At the PBEsol on HSE06 geometries level, Hf on Al's site next to La on Al's site in alpha-Al2O3 in R-3c (charge +2, spin 1/2, about C1 symmetry, nucleus: O with 4 Al at 1.83 to 1.97 Å, 2.73 Å from the atom with the most spin) shows an isotropic ¹⁷O hyperfine constant A_iso of -2.54 MHz, a ¹⁷O dipolar hyperfine coupling T (A∥ = a_iso + 2T) of -5.84 MHz, a ¹⁷O quadrupole coupling constant of 1.90 MHz and a spin density integrated over the atom's Voronoi cell of 0.035 electrons.
According to HSE06-D3(BJ)//r2SCAN+rVV10 with a CCSD(T) cluster correction, the etch step (*N)2(*NH)GeF + HF(g) + H2O(g) → (*N)2GeF2···*NH2 + H2O(g) (HF adding across the Ge-N back bond (to *NH), with H2O as the proton's relay; Ge in place of the reacting Si atom) on (0001) face of beta-Si₃N₄ carrying 6.0 NH₂ and 6.0 NH groups per square nanometer (cell area 1.50 nm²) (remark: r2SCAN+rVV10 missed its lab check on barriers; a proton is already shared or passed in the adsorbed state) has an E_act (adsorbed reactants → TS) of 1.33 eV and an overall energy barrier (largest increase from any state to a subsequent one, including desorption) of 1.33 eV.
According to rev-vdW-DF2//r2SCAN+rVV10, the ligand transfer Cl* + Hacac → acac* + HCl, which hands acac to a top Zn atom (originally bonded to 4 Cl) on δ-ZnCl₂ (100) slab (1.82 nm² supercell) (remark: not checked against measurements) has an adsorption energy of the unreacted molecule (negative = exothermic) of -0.62 eV, a final-state energy before desorption, relative to the separated reactants of 0.59 eV and a ΔE_r between separated reactants and separated products, surface in its lowest-lying structure found of 0.43 eV.
According to HISS, Ga on Si's site near the interface of SiO2 on the polar faces of GaN (2.0 Å into the amorphous SiO2 from interface 1, the Ga face, (0001), of GaN against SiO2, at a site bonded to 4 O) (remark: one site in one model; the same calculation in HSE06 missed its lab check) has a 0/-1 trap level above the GaN valence band edge of 1.38 eV.
At the HSE06 level, a Ga vacancy near the interface of Al2O3 on As-terminated In0.5Ga0.5As(001) (5.4 Å into the In0.5Ga0.5As from interface 1, the upper As-terminated (001) face of In0.5Ga0.5As against Al2O3, at a site bonded to 4 As) (remark: one site in one model) shows a net magnetic moment (spin only) in charge state -2 of 1 μB, a shortest As-As distance across the vacancy in charge state -2 of 3.46 angstrom and a largest Hirshfeld-projected spin on any one atom, an As atom, charge state -2 of 0.51 μB.
According to r2SCAN, Ca on Ga's site next to interstitial Be in wurtzite GaN in P63mc (charge +1, C1 but nearly Cs symmetry, local vibrational mode: the 8th highest of 9 found about its light atoms, in a phonon gap) (remark: further local modes may be missing) has a mode kinetic energy fraction on the defect Be of 0.27, a fraction of the mode's kinetic energy on one N atom 1.59 Å from the defect Be atom of 0.21, a fraction of the mode's kinetic energy on one N atom 1.67 Å from the defect Be atom of 0.17, a fraction of the mode's kinetic energy on one N atom 1.68 Å from the defect Be atom of 0.12, a fraction of the mode's kinetic energy on a nearby Ca atom of 0.06 and a kinetic energy fraction of the mode localized on a Ga neighbor at 2.30 Å from the defect Be of 0.05.
According to TASK on r2SCAN geometries, Zn2SnO4 (P4122) with Al on 12.5% of the Zn sites (3.1×10²¹ cm⁻³) (periodic array of neutral dopants, site beside 6 O, at the undoped r2SCAN lattice, no spin-orbit coupling) (remark: the same calculation in HSE06 missed its lab check) has a c-axis optical effective mass of the undoped host at the same electron density in the rigid-band approximation of 0.599 m_0 and an optical effective mass normal to c of the undoped host at the same electron density in the rigid-band approximation of 0.630 m_0.
At the rev-vdW-DF2 level, the reaction CHCHCCHCHCHCC* → CHCHCCCHCHCC* + H* on Rh(100) (remark: not checked against measurements) shows an energy change of the surface reaction, each species adsorbed on its own of 0.24 eV.
According to RPBE on r2SCAN geometries, the Pt_{Nb} defect in NbAl₃ in I4/mmm (remark: not checked against measurements) has a Pt impurity formation energy, referenced to bulk Pt and bulk Nb of 0.31 eV.
According to r2SCAN+rVV10 on rev-vdW-DF2 geometries, an ordered monolayer of the aminosilane C12H29NSi (O-H* + R-SiMe2(NMe2) → O-SiMe2R* + HNMe2, R = octyl) on hexagonal 4H-SiC(0001) with one OH per top-layer Si (molecules packed at 2.04 per nm², 1 to a cell) (remark: this kind of calculation missed its lab check; on the hexagonally stacked one of this polytype's two terraces; such changes were mostly too negative; the uncoated slab has two close forms, which differ in work function) has a work function change upon coating (vacuum level shift, no band bending) of 0.08 eV.
According to r2SCAN+rVV10, the reaction GeCl3* → GeCl2* + Cl* (decomposition of an adsorbed fragment; the group's Cl moves to a surface Si atom that is two bonds from its site, and its Ge atom bonds to a surface Si atom that is two bonds from its site) at the two atoms of one dimer (Si-GeCl3 and Si-Cl) on otherwise clean silicon (001)-(2×1) surface (2.36 nm² supercell) (remark: the surface rearranged as it relaxed) has a ΔZPE‡ from the initial state of the path of -0.01 eV.
At the r2SCAN level, F on O's site next to interstitial H in HfO2 in Pca21 (charge -2, at a 3-fold site of O, C1 symmetry, local vibrational mode: the highest of 3) shows a deuterium isotopic shift Δν in the harmonic approximation (D substituted for the defect H) of -498.4 cm^-1 and a ratio of harmonic wavenumbers before and after replacing the H atom in the defect with deuterium of 1.404.
According to LAK on r2SCAN geometries, an O atom (bonded to 3 Ga; 2.81 Å from the defect) at interstitial H (charge -1; as H on metal; nearest metals Ga at 1.6 Å, Ga at 1.6 Å, Ga at 2.9 Å, Ga at 3.0 Å and Ga at 3.3 Å) in non-crystalline Ga-Zn oxide of metal composition Ga:Zn = 5:1 (remark: such values missed their lab check; a learned potential made the glass; usually not the lowest form at this charge) has a ¹⁷O quadrupolar coupling constant C_Q of 5.70 MHz.
At the r2SCAN-D4//ωB97X-D3(BJ) level, the reactant complex of the gas-phase protolysis Si(CH3)3(N(CH3)2) + CH3C(O)OH → Si(CH3)2(N(CH3)2)(OC(CH3)(O)) + CH4 (singlet) (remark: not checked against measurements) shows an enthalpy relative to the separated reactants at 298 K of -49.2 kJ mol⁻¹.
At the B3LYP-D4/C-PCM with no outer waters level, the aqueous [Ga(NH₂OH)₃(H₂O)₃]³⁺ ion (octahedral, singlet, ligand bound by 3 O on N, protonated at amine N ×3; ligand, in any protonation state: hydroxylamine) shows a bond distance d(O–H) for the H with the most positive atomic charge of 0.973 angstrom, an E_ZPE of 551.1 kJ mol⁻¹ and a number of atoms coordinated to Ga of 6.
At the HSE06 level, the Oᵢ defect in C-type Y₂O₃ (N↑ − N↓ equivalent to 0 μB at q = 0 and 1 μB at q = -1, higher-lying local minimum at q = 0) (remark: a lower electronic state was found; one charge is never the lowest (negative U); from an extrapolated curve; such values missed their lab check) shows a ΔE_rel at q = -1, initial geometry q = 0 of 4.56 eV.
At the HSE06-D3(BJ)//r2SCAN+rVV10 with a CCSD(T) cluster correction level, the reaction O-H* + O-Sn(OH)3* → (O)2Sn(OH)2* + H2O (condensation; following O-H* + SnCl4 → O-SnCl3* + HCl and then O-SnCl3* + H2O → O-SnCl2(OH)* + HCl and then O-SnCl2(OH)* + H2O → O-SnCl(OH)2* + HCl and then O-SnCl(OH)2* + H2O → O-Sn(OH)3* + HCl; the grafted Sn is bonded to one O and one OH of the surface) on amorphous SiO2 with 4.1 OH per nm² (1.45 nm² cell) (remark: not checked against measurements; one patch of a glass that a learned potential made) shows an E_a of 0.47 eV, a reverse activation barrier E_a,r with respect to the adsorbed products of 0.82 eV and an overall energy barrier including desorption (largest rise from any state to a subsequent one) of 0.79 eV.
According to RPBE, a single Bi adatom at a triangular-microfacet step edge (B step) on the (111) face of Pd (remark: the same calculation in r2SCAN+rVV10 missed its lab check on barriers; the slab's magnetism may be an artefact) has a hopping activation energy on the upper side of the step, on the terrace of 0.102 eV, an energy barrier for hops parallel to the step, at its lower edge of 0.484 eV, an E_a for step descent by hopping (initial state at the upper step edge) of 0.775 eV, an Ehrlich–Schwöbel barrier via hopping (saddle-point energy at the step minus that on the terrace) of 0.710 eV, an interlayer diffusion barrier by the exchange (push-out) mechanism, from the upper step edge of 0.146 eV and an ES barrier for descent by exchange, E_saddle(step) − E_saddle(terrace) of 0.082 eV.
At the RPBE//rev-vdW-DF2 level, the reaction Al(CH3)3* → Al(CH3)2* + CH3* on Al-terminated γ-TiAl(110) precovered with 6.6 I per nm² (supercell area of 1.37 nm²) (remark: the saddle has no imaginary mode on a rigid slab; the surface itself rearranges; the layer rearranges into a higher form than its reference, and a lower one may exist; may include a further rebuilding of the surface; getting through the layer probably has a higher barrier; it binds differently on the clean surface) shows a coverage-induced shift of the transition-state energy from its clean-surface value, both relative to the gas phase of 3.32 eV.
At the RPBE on r2SCAN geometries level, cadmium on a ruthenium site at a coherent twin boundary (CTB) on (111) in Ru in Fm3̄m (remark: not checked against measurements; the reference site may not be converged) shows an E_seg at the site nearest the fault plane, negative for binding of 0.381 eV and a ΔE_seg (most favorable site near the fault, negative = segregation favored) of -0.086 eV.
According to r2SCAN+rVV10, the etch step Cl2(g) → Cl (held as an anion, near the surface but with no covalent bond to it) + Cl (on the site's own Ge and its neighbour Si), with the surface's Ge-Si (the named bond) parted (the first reaction of Cl2 near the Ge-Si dimer bond of (*Si)2(*SiCl)GeCl) on Cl-terminated Si₀.₅Ge₀.₅(100)-(2×1) surface with one Cl per dimer atom (near the site: one Si atom starts bonded to Cl at 2.04, Ge at 2.38, Ge at 2.39, Ge at 2.46 Å, 1.22 nm² cell) (remark: this method missed its lab check on barriers; another bond may react more easily; one random arrangement of the alloy) has an E(TS) − E(adsorbed state) of 0.54 eV, an E_TS relative to the separated reactants of 0.33 eV, a backward reaction barrier of 0.62 eV and an overall barrier height, max(E_j − E_i) for state j after state i of 0.54 eV.
According to harmonic transition-state theory on rev-vdW-DF2, the reaction SiH2I2* → SiH2I* + I* on Si-terminated PtSi(011) (axes b < a < c) precovered with 6.3 I per nm² (supercell area of 1.58 nm²) (remark: this method missed its lab check on clean surfaces' barriers; the barrier may be too high, as the path starts above the reactants' lowest state; the layer rearranges into a higher form than its reference, and a lower one may exist) has a log10 of the reactive sticking coefficient at 300 °C, neglecting site blocking by the layer of -15.6.
At the r2SCAN level, Sc at the coincidence interface of Cu(111) with bcc Ta(110) (solute coverage 1 atom per 0.78 nm², 14:10 coincidence cell, 10.2° rotation, Ta strained 3.1% and -2.7%) (remark: not checked against measurements; an idealized interface, with no sites tried inside the Ta; the conductor would break within itself first) shows a surface segregation energy of the solute at the Ta fracture surface relative to a substitutional site in bulk Cu (negative = favorable) of 0.00 eV.
According to LDA, Ruddlesden-Popper Sr4Ti3O10 with 2 Zr for Ti in 2 formula units (lowest arrangement found, stress-free, space group P21/c, the ideal Ruddlesden-Popper cell's axes a ≤ b) (remark: the same calculation in PBEsol on the r2SCAN+rVV10 structure missed its lab check; the Ruddlesden-Popper cell can't hold tilts that may lower it) has an ε_∞,aa of 5.23, a b-axis optical permittivity of 5.23 and an optical dielectric constant along the c axis of 5.12.
At the LAK on r2SCAN geometries level, an O atom (bonded to 3 In and 1 Zn; 3.90 Å from the defect) at an O vacancy holding one H (charge +1; as H on metal; the missing O was bonded to 4 Zn; nearest metals Zn at 1.9 Å, Zn at 1.9 Å, Zn at 1.9 Å, Zn at 2.2 Å and Ga at 3.4 Å) in a-In–Ga–Zn–O with cation ratio In:Ga:Zn = 5:1:6 (remark: such values missed their lab check; a learned potential made the glass) shows a ¹⁷O quadrupolar coupling constant C_Q of 1.76 MHz.
At the PBEsol + non-self-consistent spin-orbit coupling on rescaled r2SCAN geometries level, a freestanding 1.01-nm-diameter nanowire oriented along the [0001] direction of NbSi₂ in P6₂22 (periodic Nb₁₂Si₂₄ cell of 36 atoms, current parallel to the wire, at 300 K) (remark: not checked against measurements; partly reconstructed from the ideal cut; functionals differ widely on its moments; its moments gain little, and may vanish with more k-points) shows a ballistic electrical conductance for a chemical potential shift of -0.2 eV of 2.80 G₀, a ballistic electrical conductance for a chemical potential shift of -0.1 eV of 2.52 G₀, a ballistic electrical conductance for a chemical potential shift of +0.1 eV of 3.78 G₀ and a ballistic electrical conductance for a chemical potential shift of +0.2 eV of 3.26 G₀.
At the r2SCAN on HSE06 geometries level, Ga on Al's site next to Zn on Al's site in wurtzite AlN in P63mc (charge +1, spin 1, about Cs symmetry, nucleus: Al with 4 N at 1.87 to 1.91 Å, 1.91 Å from the atom with the most spin) (remark: the isotropic part lacks core polarization) shows an isotropic ²⁷Al HFCC of -9.54 MHz and a ²⁷Al dipolar hyperfine coupling b (A_∥ = a_iso + 2b) of 0.51 MHz.
At the RPBE ΔSCF on r2SCAN+rVV10 geometries level, a C atom (bonded to H and 2 C; C-C 1.40 to 1.46 Å) of intact adsorbed Pt(MeCp)Me3 on clean, distorted cubic TaN(100) surface (adsorbed at an areal density of 0.65/nm²) (remark: not checked against measurements; the thin slab distorts; the surface is metastable, as it has a lower form; partly dissociated, with a bond stretched by over 18%; the slab is probably too thin, so it may be 0.4 eV off) shows a core-level C 1s binding-energy shift (relative to C bonded to H, 2 C and Pt in gaseous Pt(MeCp)Me3, 1.41, 1.43 and 2.33 Å from its heavy neighbours, after adding the adsorbate-free surface's work function) of -2.41 eV.
At the HSE06 on r2SCAN geometries level, a Ga atom (bonded to 4 O; to 5 O without the defect; 2.49 Å from the defect) at interstitial H (charge -1; as a hydroxyl; nearest metals Ga at 2.5 Å, Ga at 2.5 Å, In at 2.6 Å, In at 2.7 Å and In at 2.8 Å) in a-In–Ga–Zn–O with cation ratio In:Ga:Zn = 4:1:1 (remark: such values missed their lab check; a learned potential made the glass; the structure isn't a minimum in HSE06; metals trap two of the electrons, and in HSE06 such forms are almost never as stable as charge +1) shows a C_Q (e²qQ/h) of ⁷¹Ga of -25.0 MHz.
According to r2SCAN, an In atom (with a share of the trapped electrons; neighbours O at 2.08, 2.08, 2.32 and 2.36 Å; nearest metal In at 2.91 Å; 3.43 Å from the defect) at interstitial H (charge -1; as a hydroxyl; nearest metals Zn at 2.5 Å, Zn at 2.6 Å, Zn at 2.7 Å, Zn at 2.8 Å and Zn at 2.9 Å) in non-crystalline In-Zn oxide of metal composition In:Zn = 1:2 (remark: not checked against measurements; a learned potential made the glass; it may ionize in a larger cell; metals trap two of the electrons, and in HSE06 such forms are almost never as stable as charge +1; includes a lasting rearrangement of the glass; without the cell's charged background, about 0.2 eV higher per unit of positive charge; with the core hole its sign may differ) has an initial-state In 1s core-level binding energy shift relative to the In average in the defect-free film of 0.18 eV and an initial-state chemical shift of the In 1s XPS binding energy from the same atom's defect-free value of 0.51 eV.
At the r2SCAN level, an O atom (bonded to 1 Ga and 3 Zn; 3.25 Å from the defect) at an O vacancy holding one H (charge -1; as H on metal; the missing O was bonded to 4 Zn; nearest metals Zn at 1.7 Å, Zn at 2.0 Å, Zn at 2.3 Å, Zn at 2.7 Å and Zn at 3.3 Å) in amorphous Ga-Zn oxide (Ga:Zn = 1:2) (remark: not checked against measurements; a learned potential made the glass; it may ionize in a larger cell; metals trap two of the electrons, and in HSE06 such forms are almost never as stable as charge +1; includes a lasting rearrangement of the glass; without the cell's charged background, about 0.2 eV higher per unit of positive charge; with the core hole its sign may differ) shows an initial-state O 1s core-level binding energy shift relative to the O average in the defect-free film of 0.14 eV and an initial-state chemical shift of the O 1s XPS binding energy from the same atom's defect-free value of -0.05 eV.
At the PBEsol on rescaled r2SCAN geometries level, a single Ar atom inserted into amorphous Ti₃₅Si₂₂N₄₃ (in one cell, at the highest saddle of the easiest endless path, with nearby atoms Ti 2.49, N 2.51, Ti 2.52, N 2.56, Si 2.56, Si 2.63, N 2.68, N 2.68, N 2.78, Ti 3.00 Å away, without zero-point energy) (remark: not checked against measurements; a most stable site has a host atom moved to another place, and a lower one may have been missed; for H in metallic glasses such barriers are mostly above the measured ones; a learned potential made the glass) shows an E_a,diff of 4.05 eV.